Task: estimate the DFT (r2SCAN) result for an O atom (bonded to 1 In and 2 Ga; 2.91 Å from the defect) at an O vacancy holding two H (charge 0; as two H on metals; the missing O was bonded to 2 In and 1 Ga; nearest metals Ga at 1.9 Å, In at 2.1 Å, In at 2.2 Å, Ga at 3.6 Å and In at 3.7 Å) in indium gallium oxide (amorphous, 1 In per 1 Ga) (remark: such values missed their lab check; a learned potential made the glass).
Answer: quadrupole coupling C_Q of ¹⁷O 2.82 MHz and field-gradient asymmetry η 0.10

Q: What does r²SCAN on r²SCAN+rVV10 geometries give for a free-standing (100) film of 10 cation layers cut from tetragonal (P42/nmc) HfO2 (indexed on a 3.6 × 3.6 × 5.2 Å cell, bare) (remark: not checked against measurements; it may have no barrier to the lower form; only metastable)?
A: The surface energy (mean of both faces) is 1.71 J/m², the energy relative to the bulk monoclinic (P21/c) phase is 540.1 meV per cation and the magnitude of the difference between its faces' vacuum levels is 0.00 eV.

Task: estimate the RPBE result for the Σ25 (534)[11-2] symmetric tilt grain boundary in CsCl-type NiAl (remark: not checked against measurements; the work of separation may be too high; may not be converged; the cut leaves faces that lie above the crystal's plain ones).
Answer: work of separation 2.78 J/m²

Q: What does TASK give for an O vacancy with added 2 H near the interface of amorphous Al2O3 on amorphous InGaZnO4 (1.4 Å into the amorphous Al2O3 from interface 2) (remark: one site in one model; the passivant doesn't stay bonded at the defect; includes a wider rearrangement of the stack; an unsure charge correction; the same calculation in HSE06 missed its lab check)?
A: The transition level above valence band of amorphous InGaZnO4 (+4/+2) is 1.57 eV.

Q: What does PBEsol on r²SCAN+rVV10 geometries give for WZ GaN(0001) between W-terminated WN(0001) plates with no voltage across them (8 cation planes thick, NiAs-type WN strained to fit the film, single domain) (remark: not checked against measurements; an interface reacted; carriers spilled into the film in r2SCAN+rVV10, so barriers and fields reflect a pinned band edge, not the interface)?
A: The out-of-plane electric field in the film (negative if it opposes the polarization) is 2.9 MV/cm.

Q: What does HSE06 ΔSCF give for a Hf atom (bonded to 5 O at 1.99 to 2.22 Å; 2.0 Å from the defect's centre; 2.6 Å into the amorphous HfO2 from the interface) at an O vacancy (charge +1; spin moment 1 μB; 0.9 Å into the amorphous HfO2 from the interface) in a stack of Si(001)–HfO₂ interface (remark: atoms' shifts narrowly missed their lab check; one small model of the interface; the mean of any spin-split line; includes a move of the unpaired electrons, which photoemission may not show; the frozen core made Hf's shifts 21% too large in test molecules)?
A: The core-level Hf 4f binding-energy shift (relative to the same atom without the defect) is 0.07 eV.

Q: What does hybrid DFT (HSE06) give for an interstitial K atom (Kᵢ) in ZrO₂ in P4₂/nmc, No. 137 (with the pure elements as reservoirs) (remark: a lower state may be missing; not checked against measurements)?
A: The formation energy with Fermi level in mid gap is 4.55 eV, the most stable charge with Fermi level in mid gap is 1 e, the formation energy with Fermi level at valence band top (charge +1) is 1.68 eV and the formation energy with Fermi level at valence band top (charge 0) is 6.76 eV.

Task: estimate the BEEF-vdW + harmonic transition-state theory on rescaled rev-vdW-DF2 geometries and vibrations result for diffusion of subsurface H toward the Si-terminated CoSi₂(111) surface (the most weakly bound atom of an adsorbed layer of 10.1 H atoms/nm² (5 per cell), with the others left on the surface, from its most stable site up to 2.58 Å deep to that on the surface, no tunneling) (remark: not checked against measurements; the thin clean slab is slightly more stable with its upper planes slid; rough, as the saddle is mainly a motion of other atoms; the saddle leads to a state with another adatom moved).
Answer: log10 of the rate constant in s⁻¹ (200 °C) 7.8, log10 of the rate constant in s⁻¹ (300 °C) 8.8 and log10 of the rate constant in s⁻¹ (400 °C) 9.4

Task: estimate the r²SCAN+rVV10 on rescaled rev-vdW-DF2 geometries result for substitutional Ta at the Mo site 1.5 Å below the Si-terminated Mo₃Si(110) surface (remark: the same calculation in rev-vdW-DF2 missed its lab check on pure metals).
Answer: substitution energy (Ta taken from solid Ta, Mo returned to solid Mo) -0.27 eV and segregation energy (from the like site 4.1 Å deep, negative if this site is favored) -0.06 eV

Task: estimate the ωB97M-V//r²SCAN+rVV10 result for the reaction CH3* + H* → CH4(g) (recombinative desorption) at two bonded surface atoms (Ga-CH3 and N-H) on otherwise clean GaN(10-10), with one Al atom in the nearest like top site that isn't bonded to the site (1.32 nm² cell) (remark: r2SCAN+rVV10 missed its lab check on barriers).
Answer: activation barrier 2.61 eV and reverse barrier (from the adsorbed products) 1.14 eV

Task: estimate the hybrid DFT (HSE06) result for Al at the Si position (Al_Si) in GeSi₃ in P4̄m2, No. 115 (an ordered alloy, on the 2g site with 2 Si + 2 Ge neighbours at a mean 2.38 Å).
Answer: distance from the Al atom to its nearest neighbour, Si (charge 0) 2.42 Å and displacement of the Al atom from the lattice site (charge 0) 0.02 Å

Q: What does ωB97X-D3(BJ) give for gaseous GeMe3(SiH3)⁺ (doublet, cation of: trimethyl(silyl)germane)?
A: The Hirshfeld charge on the Ge atom is 0.48 e, the Hirshfeld charge on each methyl ligand is 0.05 e, the Hirshfeld charge on the silyl ligand is 0.38 e, the Hirshfeld spin population on the Ge atom is 0.29, the Hirshfeld spin population on each methyl ligand is 0.06 and the Hirshfeld spin population on the silyl ligand is 0.54.

Q: What does DD-RSH-CAM give for an interstitial Al atom (Alᵢ) in cubic BN (remark: the guest may have taken a host atom's site)?
A: The distance from the Al atom to its nearest neighbour, N (charge +3) is 1.73 Å, the distance from the Al atom to its nearest neighbour, N (charge +1) is 1.75 Å, the distance from the Al atom to its nearest neighbour, N (charge 0) is 1.77 Å and the distance from the Al atom to its nearest neighbour, N (charge -1) is 1.77 Å.

Task: estimate the r²SCAN+rVV10//rev-vdW-DF2 result for Ru(cod)(CO)2 adsorbed on Ru(0001) (cod: 1,5-cyclooctadiene) (remark: the same calculation in rev-vdW-DF2 missed its lab check).
Answer: formation energy (against Ru(s), CH4(g), H2O(g) and H2(g)) 9.61 eV

Task: estimate the LAK ΔSCF on r²SCAN geometries result for the metal atom (of those within 4 Å) whose 1s level changes most at an O vacancy (charge +2) in amorphous In-Ga-Zn oxide (In:Ga:Zn = 5:1:6) (remark: not checked against measurements; a learned potential made the glass; some sites aren't minima in HSE06; some sites include a lasting rearrangement of the glass).
Answer: scatter (1σ) of the core-level In 3d binding-energy shift (over 8 sites where that is In) 0.21 eV

Q: What does RPBE on rescaled r²SCAN geometries give for a freestanding (110) thin film (t = 0.63 nm) of RuAl in Pm3̄m, No. 221 (3 atomic layers, with 7.9 N atoms/nm² adsorbed in an ordered layer on the top face, 300 K, current along [1-10]) (remark: not checked against measurements)?
A: The ballistic conductance per width is 3.37 G₀/nm, the ballistic conductance per cross-sectional area is 0.407 ×10¹⁵ S/m², the ratio to the bulk's ballistic conductance per area is 0.307, the ratio to the bulk's conductivity (at the same constant relaxation time) is 0.142 and the ratio to the clean film's ballistic conductance (along the same crystal direction) is 0.465.